{"compound": "potassium silver chloride (K4AgCl5)", "space_group": "Immm", "method": "PET-OMat-S (machine-learned potential)", "heat of formation [eV/atom]": -1.78}
{"compound": "Al2PAs", "space_group": "R3m", "method": "SCAN", "remark": "doubtful: it includes the strain energy of another functional's geometry", "heat of formation [eV/atom]": -0.66}
{"compound": "Ba2YMn3O7", "space_group": "Pmmm", "method": "PBE+U", "heat of formation [eV/atom]": -2.67}
{"compound": "zirconium hafnium niobium nitride (Zr2HfNb2N5)", "space_group": "R3m", "method": "AM05", "remark": "doubtful: it includes the strain energy of another functional's geometry", "heat of formation [eV/atom]": -1.56}
{"compound": "HfSn3S7Se", "space_group": "P3m1", "method": "PBE+D3(BJ)", "heat of formation [eV/atom]": -0.79}
{"compound": "scandium gallium nitride (Sc6GaN7)", "space_group": "Immm", "method": "SevenNet-0+D3(BJ) (machine-learned potential)", "heat of formation [eV/atom]": -1.86}
{"compound": "GeSiO4", "space_group": "P63mc", "method": "r2SCAN+rVV10", "heat of formation [eV/atom]": -2.31}
{"compound": "RuNiSn8", "space_group": "I-4c2", "method": "SevenNet-0 (machine-learned potential)", "heat of formation [eV/atom]": -0.14}
{"compound": "SnPbSSe", "space_group": "R3m", "method": "DFT-PBE", "heat of formation [eV/atom]": -0.48}
{"compound": "Na3F2Cl", "space_group": "C2/m", "method": "DFT-r2SCAN", "heat of formation [eV/atom]": -2.59}
{"compound": "LaBC", "space_group": "I4mm", "method": "PET-OMat-S (machine-learned potential)", "heat of formation [eV/atom]": 0.10}
{"compound": "BiSbSe2", "space_group": "P3m1", "method": "LAK", "remark": "doubtful: it includes the strain energy of another functional's geometry", "heat of formation [eV/atom]": -0.14}
{"compound": "TiSnS3Se", "space_group": "P3m1", "method": "rev-vdW-DF2", "heat of formation [eV/atom]": -0.89}
{"compound": "NbSTe", "space_group": "P-6m2", "method": "DFT (LDA)", "remark": "doubtful: it includes the strain energy of another functional's geometry", "heat of formation [eV/atom]": -0.82}
{"compound": "2H-AuAlO2", "method": "DFT-PBE", "heat of formation [eV/atom]": -1.89}
{"compound": "zirconium zinc lead carbide (Zr4ZnPbC2)", "space_group": "P-6m2", "method": "MACE-MPA-0 (machine-learned potential)", "heat of formation [eV/atom]": -0.64}
{"compound": "ordered Hf0.5Zr0.5C", "space_group": "Fd-3m", "method": "RPBE", "remark": "doubtful: it includes the strain energy of another functional's geometry", "heat of formation [eV/atom]": -0.94}
{"compound": "GaTaS2Se2", "space_group": "Pm", "method": "PET-OMat-S (machine-learned potential)", "remark": "doubtful: it includes the strain energy of another functional's geometry", "heat of formation [eV/atom]": -0.64}
{"compound": "HfCoIr2Si4", "space_group": "Pm", "method": "DFT-PBE", "remark": "doubtful: it includes the strain energy of another functional's geometry", "heat of formation [eV/atom]": -0.53}
{"compound": "L10 CoPt", "space_group": "P4/mmm", "system": "spin-polarized, FM", "method": "DFT-PBEsol", "heat of formation [eV/atom]": -0.08}
{"compound": "ordered Cd0.5Hg0.5S0.5Te0.5", "space_group": "P3m1", "method": "PET-OMat-S (machine-learned potential)", "heat of formation [eV/atom]": -0.28}
{"compound": "CSi3", "space_group": "Fmm2", "method": "optB88-vdW", "heat of formation [eV/atom]": 0.25}
{"compound": "tantalum tungsten molybdenum carbide (Ta2WMo2C5)", "space_group": "P3m1", "method": "vdW-DF-C09", "remark": "doubtful: it includes the strain energy of another functional's geometry", "heat of formation [eV/atom]": -0.29}
{"compound": "TiTaGe2", "space_group": "Pmm2", "method": "DFT-PBE", "heat of formation [eV/atom]": -0.29}
{"compound": "cobalt ruthenium silicide (Co3Ru2Si10)", "space_group": "I4/mmm", "method": "SCAN", "remark": "doubtful: it includes the strain energy of another functional's geometry", "heat of formation [eV/atom]": -0.36}
{"compound": "Li4Ag2CoO4", "space_group": "P42/nmc", "method": "PBE+U", "heat of formation [eV/atom]": -1.39}
{"compound": "Al-Mn compound Al2Mn", "space_group": "Fm-3m", "method": "vdW-DF-cx", "heat of formation [eV/atom]": 0.14}
{"compound": "NiAs-type NiSb", "method": "DFT-PBEsol", "heat of formation [eV/atom]": -0.32, "observed": "formation enthalpy = -66.2 kJ/mol (NiAs type, 298 K)"}
{"compound": "MgZnO2", "space_group": "P-4m2", "method": "DFT-PBE", "heat of formation [eV/atom]": -2.04}
{"compound": "ordered Ga0.5Al0.5N", "space_group": "P3m1", "method": "PBE+D3", "heat of formation [eV/atom]": -1.00}
{"compound": "V-Ni-Co compound VNi5Co4", "space_group": "P4/mmm", "method": "revPBE", "remark": "doubtful: it includes the strain energy of another functional's geometry", "heat of formation [eV/atom]": 0.10}
{"compound": "hafnium platinum sulfide (HfPtS4)", "space_group": "P2/m", "method": "rev-vdW-DF2", "heat of formation [eV/atom]": -1.09}